Crystal & System & Method & Remark & Result \\
\hline
alpha-germanium & Br_Ge center, charge +1, no free-carrier scattering & PBEsol (partly with r2SCAN force constants) + T-matrix and Boltzmann transport & the same calculation in r2SCAN missed its lab check on dopants that give free carriers; rough, as its electronic state depends on the k-points; the host's gap nearly or wholly closes in this functional & lattice thermal conductivity at 300 K for a defect concentration of 1 × 10¹⁷ cm⁻³ 49.8 W m-1 K-1; 300 K lattice thermal conductivity at a defect density of 1E18 cm-3 48.7 W m-1 K-1; phonon thermal conductivity at 300 K and a defect density of 1 × 10¹⁹ cm⁻³ 42.0 W m-1 K-1; lattice thermal conductivity (LTC) with 1 × 10^20 defects/cm^3 at T = 300 K 24.8 W m-1 K-1; κ_lat(300 K) at a defect concentration of 1×10²¹ cm⁻³ 9.18 W m-1 K-1 \\
clean W(110) vs. methylated amorphous SiO2 as a proxy for SiOCH, with Si-CH3 and OH densities of 2.8 and 1.4 nm⁻² & initial uptake of bis(ethylcyclopentadienyl)ruthenium after the inhibitor acetylacetone (enol) (100 Pa; a full layer wherever it stays), precursor at 10 Pa & transition-state theory on optB88-vdW//r2SCAN+rVV10 (no better than guessing on published processes) & r2SCAN+rVV10 missed its lab check on sticking probabilities; first steps on ideal surfaces, not a film's selectivity; one patch of a glass that a learned potential made; the limits are for a further step that takes 1 s or no time; the slab may have a lower form; this approach missed its lab check on selectivity; uptake on SiOCH may be too high; uptake on W(110) may be too high & lower bound on log10(r_uptake on W(110) / r_uptake on SiOCH) at 150 °C -2.5; upper bound of log_10(r_W(110)/r_SiOCH), r = uptake rate, at 150 °C 1.2 \\
SiH3F adsorbed on Si-terminated C54-TiSi2(111) & - & optB88-vdW//rev-vdW-DF2 & the same calculation in rev-vdW-DF2 missed its lab check; some starts fell apart, so it may be short-lived & adsorption energy (negative values indicate binding) -0.38 eV; formation energy E_f with respect to gaseous HF, SiH4 and H2 -1.55 eV \\
gas-phase protolysis Ti(N(CH3)2)4 + HCOOH → Ti(N(CH3)2)3(HCOO) + HN(CH3)2 & - & ωB97X-D3(BJ) & - & length of the first reactant's titanium–nitrogen bond undergoing reaction 1.90 Å; Mayer bond order of the reacting Ti-N bond in the first reactant 0.96; Ti Hirshfeld charge (first reactant) 0.51 e; r(H-O) for the reacting bond of reactant 2 0.97 Å; Mayer bond order of the reacting H-O bond in the second reactant 0.95 \\
the gas-phase dissociation Co(SiCl3)(CO)4 → Co(SiCl3)(CO)3 + CO & - & r2SCAN-D4//ωB97X-D3(BJ) & not checked against measurements & dissociation energy at 0 K 1.73 eV \\
C15 TaBe2 & r2SCAN structure & r2SCAN+SOC & - & average carrier speed at the Fermi level 3.61 ×10⁵ m/s \\
Ga2O3 in the amorphous state & Ga atom (with a share of the trapped electrons; neighbours O at 1.89, 1.89 and 1.92 Å; nearest metal Ga at 2.44 Å; 2.37 Å from the defect) at interstitial H (charge -1; as a hydroxyl; nearest metals Ga at 2.4 Å, Ga at 2.5 Å, Ga at 2.5 Å, Ga at 2.6 Å and Ga at 2.7 Å) & LAK ΔSCF on r2SCAN geometries & not checked against measurements; a learned potential made the glass; metals trap two of the electrons, and in HSE06 such forms are almost never as stable as charge +1; includes a lasting rearrangement of the glass; without the cell's charged background, about 0.2 eV higher per unit of positive charge & Ga 2p core-level binding energy shift relative to the Ga average in the defect-free film -0.38 eV \\
hydrogen-passivated Si0.5Ge0.5(100)-2×1 surface with a single H bonded to every dimer atom & etch step (*Ge)(*GeH)(*Si)SiF + HF(g) + H2O(g) → (*GeH)(*Si)SiF2 + *GeH + H2O(g) (HF breaking the Si-Ge back bond, with H2O as the proton's relay), at the Si that starts bonded to F at 1.61, Si at 2.36, Ge at 2.39 and Ge at 2.46 Å, whose 2.39 Å bond breaks, 1.22 nm² cell & r2SCAN+rVV10 & one random arrangement of the alloy; the saddle covers only a later part of the step & change in the slab's outward dipole per simulation cell on going from the unreacted surface to the saddle point 0.21 e Å; Hirshfeld atomic charge q(Ge) of the reacting atom at the TS -0.08 e; Hirshfeld atomic charge q(Si) of the reacting atom at the TS 0.28 e; Hirshfeld atomic charge q(F) of the reacting atom at the TS -0.17 e; Hirshfeld atomic charge q(O) of the reacting atom at the TS -0.10 e \\
an isolated pair of neutral Li and C atoms & lowest electronic state found, positive if the C end is positive & scalar-relativistic r2SCAN & - & dipole moment at R = 0.25 Å -1.26 D; dipole moment at R = 0.3 Å -1.55 D; dipole moment at R = 0.35 Å -1.83 D; dipole moment at R = 0.4 Å -2.10 D; dipole moment at R = 0.45 Å -2.36 D; dipole moment at R = 0.5 Å -2.60 D \\
bare TiN(100) & reaction Ru(EtCp)2 → C14H17Ru* + H* (by C-H scission, on the surface's metal atoms; Ru(EtCp)2 = bis(ethylcyclopentadienyl)ruthenium) at a full inhibitor layer of acetylacetone (enol) (bound by Hacac → C5H7O2* + ½ H2; 3.4 per nm²), less one molecule per cell,, 1.78 nm² cell & optB88-vdW//r2SCAN+rVV10 & not checked against measurements; its electronic state is in doubt & ΔE‡ relative to the separated reactants 1.23 eV; activation barrier from the adsorbed state 2.01 eV; TS energy on the inhibited surface relative to that on the uninhibited surface, each at its best site 1.02 eV \\
the gas-phase dissociative ionization e⁻ + Y(vinyl)Cl2 → YCl2⁺ + C2H3 + 2 e⁻ & - & CCSD(T)//ωB97X-D3(BJ) & not checked against measurements & reaction threshold energy from thermochemistry at 0 K 10.17 eV \\
solid CH3GeNO (SMILES O=C=[N][GeH3]) & molecular crystal, space group Pnma, 4 formula units per primitive cell & rev-vdW-DF2 & - & Ge-N bond length (avg.) 1.892 Å; closest intermolecular Ge···N contact 2.95 Å; closest intermolecular Ge···C contact 3.44 Å; minimum intermolecular Ge–Ge distance 4.06 Å \\
the gas-phase dissociative ionization e⁻ + RuOF → RuO⁺ + F + 2 e⁻ & - & CCSD(T)//ωB97X-D3(BJ) & not checked against measurements; some of this molecule's thresholds have a large triples correction; a ground state's spin is unsure; spin-contaminated & reaction threshold energy from thermochemistry at 0 K 13.37 eV \\
adsorbate-free Ru(0001) & C atom (in C13H17HfO; bonded to 3 C and Hf; one of 2 alike) of reacted Hf(MeCp)2Me(OMe) (split into C13H17HfO (on Ru) and CH3 (on Ru)), coverage 0.63 per nm² & RPBE ΔSCF on r2SCAN+rVV10 geometries & not checked against measurements; other products may be lower & core-level C 1s binding-energy shift (relative to C bonded to 3 C and Hf in gaseous Hf(MeCp)2Me(OMe), after adding the adsorbate-free surface's work function) -0.37 eV \\
low-density amorphous InGaZnO4 (5.53 g/cm³) & O atom (bonded to 1 In and 2 Zn at 1.87 to 2.08 Å), defect-free, quenched sample 8 & r2SCAN with semicore states & such values missed their lab check; a learned potential made the glass & ¹⁷O quadrupolar coupling constant C_Q 4.40 MHz \\
ZrCl3(NSi2H6)⁻(g) → ZrCl3⁻(g) + NSi2H6(g) & - & ωB97M-V//ωB97X-D3(BJ) & not checked against measurements; a ground state's spin is unsure & ΔE of dissociation at 0 K 4.63 eV \\